DFT results

With PBEsol, we obtain for Ag1 Cl1 Ni1 P1 (R3m, rhombohedral) a formation energy of -0.19 eV per atom.

Calculations on Ba2 S6 Si1 V1 (P-3m1, trigonal) with PBE yield an average volume per atom of 22.7 A^3/atom.